Computed values

Task: estimate the PBEsol result for the band of the antisymmetric C-H stretch of CH3 bonded to N (the lower in wavenumber of 2 such; 5 modes per cell) at the reacting site before the step O-Hf(C5H5)(NMe2)2* → O-HfH(C5H5)(NMe2)* + MeN=CH2 (earlier: HfCp(NMe2)3 binds at O-H and loses NMe2 as HNMe2) on alpha-cristobalite SiO2 (101) surface carrying 4.9 × 10¹⁴ single silanols/cm² (cell covering 1.6 square nanometres) (remark: not checked against measurements).
Answer: surface-normal component of the infrared intensity per cell 29 km/mol

Task: estimate the r2SCAN+rVV10 result for the band of the symmetric C-H stretch of CH2 bonded to C and Si (mixed with the symmetric C-H stretch of CH2 bonded to two C; one mode per cell) at the reacting site after the step Si-H* + Si(nPr)Cl3 → Si-Si(nPr)Cl2* + HCl on Si(100)-(2×1), with one H on each dimer atom (1.2 nm² cell) (remark: not checked against measurements; this method's intensities are noisy on Si and Ge, and weak ones by twofold or more; the product may have lower forms).
Answer: surface-normal component of the infrared intensity per cell 6.7 km/mol

Q: What does PBEsol give for the band of the bend of OH bonded to two Hf (the highest in wavenumber of 5 such; 2 modes per cell) at the reacting site after the step (O)2HfCl2* + H2O → (O)2HfCl(OH)* + HCl (earlier: HfCl4 binds at O-H and loses Cl as HCl, then the grafted group loses Cl as HCl to another O-H) on hydroxylated monoclinic HfO2(-111) slab carrying 2.3 bridging and 2.3 terminal OH groups per square nanometer (cell covering 1.3 square nanometres) (remark: not checked against measurements; the product may have lower forms; rough, from few k-points)?
A: The IR intensity per cell summed over both in-plane directions is 210 km/mol.

Q: What does r2SCAN+rVV10 give for the band of the Hf-Cl stretch of Cl bonded to Hf (the lower in wavenumber of 2 such; one mode per cell) at the reacting site after the step O-H* + HfCl4 → O-HfCl3* + HCl on OH/H-terminated Ge(100)-(2×1) (one of each per dimer, all OH on the same side of the dimer row) (cell covering 1.3 square nanometres) (remark: not checked against measurements; this method's intensities are noisy on Si and Ge, and weak ones by twofold or more; the product may have lower forms)?
A: The surface-normal component of the infrared intensity per cell is 0.9 km/mol.

Q: What does PBEsol give for the band of the antisymmetric N-H stretch of weakly hydrogen-bonded NH2 bonded to Si (one mode per cell) at the reacting site after the step N-H* + HfCp(NMe2)3 → N-Hf(C5H5)(NMe2)2* + HNMe2 on β-Si3N4(0001) with 6.0 NH2 and 6.0 NH per nm² (1.5 nm² cell) (remark: not checked against measurements; the product may have lower forms; rough, from few k-points)?
A: The IR intensity per cell summed over both in-plane directions is 130 km/mol.